Computed values

ordered YTe$_{1.25}$Se$_{0.75}$ (space group Fmm2, #42) by optPBE-vdW (remark: doubtful: the cell and its end members may not have kept one structure) => energy of mixing from YTe2 and YSe2 in the P4/nmm structure 31.78 meV/atom